Simulation summary

ZrNbSn (I4/mmm), substitutional Sb impurity at the Sn site, substitution level 1/10; HSE06; density of states within about 0.4 eV of the Fermi energy: 0.405 states/eV per atom
TiCoSi (P-62m), substitutional Mg impurity at the Ti site, 16.7% Mg doping; PBEsol; density of states within about 0.4 eV of the Fermi energy: 0.685 states/eV per atom
Rh2Co5Ni (R3m); r2SCAN; computed band gap: 0.00 eV
Ni2Ge (P-62m), substitutional As impurity at the Ge site (site 1 of 2), substitution level 1/9; SCAN+rVV10; density of states within about 0.4 eV of the Fermi energy: 0.353 states/eV per atom
(110) LiMgN surface (F-43m), 8.8 Å thin film; TASK; ionization energy: 3.88 eV
MgSc5Ni4 (P4/mmm), (101) surface, 12.4 Å film; LDA; workfunction: 3.36 eV
Ba4BiSe2 (I41/amd), substitutional I impurity at the Se site, substitution level 1/8; optB88-vdW (remark: doubtful: it includes the strain energy of another functional's geometry); substitution energy E_sub: 0.99 eV
(11-20) LaCrAs2 surface (R-3m), 6.0 Å thin film; GAM (remark: doubtful: it includes the strain energy of another functional's geometry); surface energy per unit area: 0.68 J m⁻²
(11-20) Ga2BP3 surface (P3m1), 7.3 Å thin film; PBEsol; surface energy per unit area: 0.71 J m⁻²
(010) Hf2Au8Zn surface (Immm), 9.8 Å thin film; N12; density of states within about 0.2 eV of the Fermi energy: 0.437 states/eV per atom
Ca2CuO3 (Immm), substitutional P impurity at the O site (next to 2 Cu), substitution level 1/15; HSE06; substitution energy E_sub: 5.22 eV
V (Im-3m), Ni on a lattice site, substitution level 1/32; BEEF-vdW (remark: doubtful: it includes the strain energy of another functional's geometry); substitution energy E_sub: -0.47 eV